Q: What does DFT-HSE06 give for Co incorporated on the In sublattice in InAs (indium arsenide) (net charge: -1, number of unpaired electrons: 3) (remark: its small supercell probably lowers the symmetry)?
A: The distance from Co to As (the 4 nearest As) is 2.48 Å and the stretching force constant between Co and As (the 4 nearest As) is 4.2 eV/Å².